DFT results

## α-aluminum oxide [No. 167], Hf(Al)-Zr(Al) complex, charge -1, spin 1/2, about C1 symmetry, nucleus: Al with 6 O at 1.82 to 1.99 Å, 3.23 Å from the atom with the most spin
DD-PBE0 on HSE06 geometries results
remark: the isotropic part lacks core polarization
isotropic hyperfine parameter a for ²⁷Al: 17.1 MHz
b(²⁷Al) = (A∥ − A_iso)/2: 0.42 MHz